Simulation summary

compound, space group, case, experiment, theory, remark, result
Cu2CdSnSeTe3, Cm, -, -, HSE06, -, computed Eg (direct) 0.675 eV
BaCd2AgGe, I4mm, -, -, PBEsol, -, elastic tensor component C33 89.76 GPa; elastic tensor component C44 31.19 GPa; direction-averaged Drude plasma frequency 4.605 eV; in-plane Drude plasma frequency 4.250 eV; intraband plasma energy for polarisation parallel to the c axis 5.243 eV; orientation-averaged ρλ product 17.79 10⁻¹⁶ Ω m²
CsBC, P63/mmc, -, -, LDA, -, density of states within about 0.2 eV of the Fermi energy 0.101 states/eV per atom
ordered Hg0.5Zn0.5S, Pmn21, -, -, optPBE-vdW, -, computed energy gap 0.4 eV
CaNiRuGe2, I-4m2, -, -, LDA, -, formation energy -0.6 eV/atom
magnesium zirconium trioxide, R3c, -, -, rigid-ion Morse (force field), -, lowest ω_opt(Γ) (< 0 if imaginary) 205.0 cm-1
Co3Al2Ge2, Immm, -, -, PBEsol, without LO-TO splitting, highest-frequency Γ mode without LO–TO splitting 389 cm-1
Ti3V3C4Si2, P3m1, -, -, PET-OMAD-S (machine-learned potential), -, GH 137.7 GPa; Young's modulus E in the Hill approximation 336.1 GPa; elastic tensor component C11 348.6 GPa; elastic tensor component C12 109.9 GPa; elastic tensor component C13 133.7 GPa; elastic tensor component C33 354.3 GPa
Lu2AsTe, R-3m, -, -, PET-MAD-S 1.6 (machine-learned potential), -, lowest ω_opt(Γ) (< 0 if imaginary) 92.27 cm-1
Ti2SSe2Te, P3m1, -, -, r2SCAN+rVV10, -, volume 23 Å³ per atom
Ag3TlTiS4, P-43m, -, -, r2SCAN, -, one-third of the trace of the high-frequency dielectric tensor 5.755; n∞ (orientational average) 2.399; optical anisotropy Δn (ne − no) 0.000
NaAg2AlF6, Fm-3m, -, -, r2SCAN, -, formation energy -2.6 eV/atom
LuAsS2, Cm, -, -, PBEsol, -, "crystallographic density Dx 5.253 g/cc; mean nearest-neighbour distance 2.450 Å; unit cell dimension a 15.73 Å; lattice constant b 3.804 Å; unit-cell edge length c 6.701 Å; ∠(a, c) of the conventional cell 98.21 °"
SrCu4In, F-43m, -, -, HSE06, -, density of states within about 0.2 eV of the Fermi energy 0.341 states/eV per atom
Ca4Cu3AuGa2, Cm, -, -, PBEsol, -, lowest ω_opt(Γ) (< 0 if imaginary) 62.13 cm-1
Ti3Mo2, R-3m, -, -, HSE06, -, density of states within about 0.2 eV of the Fermi energy 0.680 states/eV per atom; GH 67.41 GPa; Young's modulus E in the Hill approximation 178.1 GPa; elastic tensor component C11 259.2 GPa; elastic tensor component C12 144.5 GPa; elastic tensor component C13 101.1 GPa
V5Fe, Cmmm, -, -, MACE-MPA-0 (machine-learned potential), -, lowest ω_opt(Γ) (< 0 if imaginary) 202.6 cm-1
WTiC2, Amm2, -, -, PBEsol, -, compression modulus 301 GPa
Bi2CrInO6, R3, -, -, AM05, -, net magnetization 0.3 Bohr magnetons per atom
ZrRh2Li, P4/mmm, applied [110]–[001] shear of +2.4%, -, r2SCAN, -, lowest ω_opt(Γ) (< 0 if imaginary) 120.0 cm-1
strontium nitride chloride, R-3m, -, -, r2SCAN, without LO-TO splitting, highest-frequency Γ mode without LO–TO splitting 393 cm-1
IrCu3, Pm-3m, -, -, WC, doubtful, density of states within about 0.2 eV of the Fermi energy 0.737 states/eV per atom
Pb2CdI6, P-31m, -2.25% equibiaxial strain in (0001), -, r2SCAN+D3(BJ), -, strain-induced change in total energy 4.679 meV atom⁻¹; mean in-plane normal stress in the tension-positive convention -0.832 GPa
ordered In0.2Ga0.8As0.2Sb0.8, R3m, -, -, HSE06, doubtful: it includes the strain energy of another functional's geometry, formation energy -0.2 eV/atom
BeO, P42/mnm, +1.2% biaxial strain in the (100) plane, "unstrained BeO (P63mc): band gap = 10.5 eV (300 K, average over anisotropy)", WC, -, computed Eg (direct) 7.017 eV
MoPt2Ag, P4/mmm, -, -, EAM (force field), -, compression modulus 156 GPa
NbNi5, F-43m, at 4 GPa, -, HSE06, -, density of states within about 0.2 eV of the Fermi energy 0.432 states/eV per atom
In2B2P3As, P-4m2, -, -, LDA, -, density of states within about 0.2 eV of the Fermi energy 0.153 states/eV per atom
MgLaRh4, F-43m, -, -, HSE06, -, density of states within about 0.2 eV of the Fermi energy 0.710 states/eV per atom
WPd4, I4/m, on the lattice of WNi4, -, PBEsol, -, density of states within about 0.2 eV of the Fermi energy 0.554 states/eV per atom; direction-averaged Drude plasma frequency 4.901 eV; in-plane Drude plasma frequency 4.796 eV; intraband plasma energy for polarisation parallel to the c axis 5.104 eV; orientation-averaged ρλ product 9.896 10⁻¹⁶ Ω m²; ab-plane ρ × λ 10.37 10⁻¹⁶ Ω m²
Ta3W2V, P4/mmm, -, -, r2SCAN, -, c-axis resistivity–mean free path product 8.337 10⁻¹⁶ Ω m²
CaCuN, P42/mmc, -, -, PET-MAD-S 1.6 (machine-learned potential), -, volume 15 Å³ per atom